clean Si(001)-2×1, with one C atom in the nearest like top site that isn't bonded to the site, reaction SiH4(g) → SiH3* + H* (dissociative adsorption) at the two atoms of one dimer (bare Si and bare Si), 2.36 nm² cell; transition-state theory on rev-vdW-DF2//r2SCAN+rVV10 (remark: r2SCAN+rVV10 missed its lab check on barriers); log₁₀ of the first-order rate constant for reaction from the adsorbed state, in s⁻¹, at 800 °C: 10.8